interstitial hydrogen close to the interface of SiO2 with the (001) face of silicon (model 2), 0.1 Å deep in the Si from interface 1, bonds to 2 Si at charge +1 vs. 1 Si at charge -1
functional: HISS
remark: one site in one model; includes a wider rearrangement of the stack; its rebonding leaves an atom further out short of a bond; its depth differs with its charge; the same calculation in HSE06 missed its lab check
Fermi energy relative to the Si VBM at which charge states +1 and -1 are equally stable: 1.01 eV